## 4H-SiC, tungsten-on-silicon substitution (W_Si), 4H polytype, charge -1, spin 3/2, on the hexagonal site of Si, about C3v symmetry, nucleus: W with 4 C at 2.03 to 2.09 Å, part of the defect and with the most spin
r2SCAN on HSE06 geometries results
remark: transition-metal guests' couplings missed their lab check; the orbital term is left out, and may be large; the isotropic part lacks core polarization; in a test radical the isotropic part was over 25% off the all-electron value
axial ¹⁸³W hyperfine coupling b (A∥ = a + 2b): 12.1 MHz